RPBE ΔSCF on r2SCAN+rVV10 geometries predicts that an N atom (bonded to 2 H and C, and to Co of the surface) of intact adsorbed aniline on adsorbate-free Co (0001) facet (coverage = 1.19/nm2) (remark: its lab check passed, but had no case like this) has a BE(N 1s) relative to the Fermi edge with single-line experimental calibration of 400.37 eV. transition-state theory on HSE06-D3(BJ)//r2SCAN+rVV10 gives the reaction O-H* + AlMe2(OiPr) → O-AlMe(OiPr)* + CH4 (AlMe2(OiPr) = isopropoxodimethylaluminium) at a full inhibitor layer of bis(dimethylamino)dimethylsilane (bound by SiMe2(NMe2)2 + H* → SiC4H12N* + C2H7N; 2.1 per nm²) on amorphous SiO$_2$ with 4.1 OH per 100 Å² of surface (at a gas pressure of 10 Pa, in a 1.45 nm² simulation cell) (remark: not checked against measurements; one patch of a glass that a learned potential made; the slab has a lower form; with estimated vibrations) a log10 of the net rate per site in s⁻¹ at 150 °C, ignoring competing reactions of -2.5, a log10 of the net rate per site in s⁻¹ at 250 °C, ignoring competing reactions of -2.5 and a log10 of the net rate per site in s⁻¹ at 350 °C, ignoring competing reactions of -2.5. DFT (PBEsol) predicts that an adsorbed Pt5 cluster on otherwise adsorbate-free wurtzite ZnO(10-10) (lowest-energy geometry found, no chemical reaction with the support) (remark: the same calculation in r2SCAN+rVV10 missed its lab check; the program warned about an electronic state) has an E$_b$ = (E$_{slab}$ + n E$_{atom}$ − E$_{cluster}$/slab)/n of 4.69 eV. r2SCAN+rVV10 gives the reaction NH2* + aniline → NHPh* + NH3 (surface group's replacement) on Si(100)-2×1 saturated with coadsorbed NH$_2$ and H (one pair per dimer, all NH$_2$ on one side of the row) (1.18 nm² supercell) (remark: not checked against measurements) an energy change on reactant adsorption (adsorbed minus separated) of -0.63 eV, an E(separated products) − E(separated reactants) of -0.22 eV, an overall reaction energy at the most favourable site found (isolated reactants → isolated products) of -0.32 eV, a ΔE$_{rxn}$ from separated reactants to products still adsorbed on the surface of -0.59 eV and a desorption energy E$_{des}$ of the gaseous product of 0.37 eV. RPBE + Boltzmann transport with electron-phonon scattering gives Heusler ScNi$_2$Ga (remark: the same calculation in r2SCAN missed its lab check) a phonon-limited electrical resistivity at 295 K of 21.1 μΩ·cm and a carrier mean free path of the electrons at 295 K, as the ρλ product over the electron-phonon resistivity of 4.24 nm. PBE0-D3(BJ)/SMD//B3LYP-D4 gives Si–Si bond scission by HF$_2$⁻ in water for the silicon model cluster SiH$_2$F–SiH$_3$ (1 M etchant, 3 more waters treated explicitly, associative channel) (remark: this method missed its lab check; the change with temperature is unreliable) a log10(k$_{Eyring}$/s⁻¹) per bond at 80 °C with 1 mol/L etchant of 1.2. DFT (PBEsol) predicts that Zr on Si's site paired with one Si vacancy in Zr2Si (I4/mcm) (remark: not checked against measurements) has a pair binding energy for Si vacancy and Zr on Si's site (isolated defects minus complex) of 0.57 eV. rev-vdW-DF2//r2SCAN+rVV10 gives the reaction SiH2CH3* + H* → SiH2* + CH4(g) (elimination from an adsorbed fragment; the group's CH3 leaves with the other site's H) at two bonded surface atoms (Ge-SiH2CH3 and Ge-H) on otherwise passivated Si(110):H surface (1.25 nm² supercell) (remark: not checked against measurements) an activation barrier (from the start of the path) of 2.37 eV.